First-principles data

crystal & symmetry & experiment & method & bulk modulus B [GPa] \\
\hline
O$_7$Ra$_3$Ru & P4/mbm & - & r²SCAN & 77 \\
Co$_2$Hf$_3$In$_3$ & P-62m & - & r²SCAN & 123 \\
BErNiRh$_2$ & P4/mmm & - & r²SCAN & 192 \\
Fe$_8$MnO$_{16}$Zn$_3$ & R3m & - & r²SCAN+U & 181 \\
Sr3V3Sb2O14 & P-1 & - & r²SCAN & 45 \\
Ba$_2$Mo$_3$O$_{10}$ & C2/m & - & r²SCAN+U & 104 \\
AgLa$_3$Ru & Cmcm & - & r²SCAN+rVV10 & 41 \\
Ga4Bi3As & P-43m & - & r²SCAN+rVV10 & 50 \\
FeMn$_3$ & Pmmm & - & r²SCAN & 85 \\
CuCdAlTe3 & I-42d & - & r²SCAN+rVV10 & 53 \\
Ag3SnTe3 & R-3 & - & r²SCAN & 12 \\
indium monotelluride & Fm-3m & bulk modulus 69.7 GPa (6-coordinate) & PBEsol & 49 \\